With harmonic transition-state theory on RPBE//rev-vdW-DF2, we obtain for the reaction Cu(Me-amd)* + O* → Cu* + CH3NC(CH3)(O)NCH3* on Cu(111) (Me-amd: N,N'-dimethylacetamidinate) (remark: no saddle was found on the path) a log10 of the forward rate constant in s⁻¹ (200 °C, per site at unit coverages) of -5.6, a log10 of the forward rate constant in s⁻¹ (300 °C, per site at unit coverages) of -2.4, a log10 of the forward rate constant in s⁻¹ (400 °C, per site at unit coverages) of -0.1 and a log10 of the backward rate constant in s⁻¹ (300 °C, per site at unit coverages) of 10.3.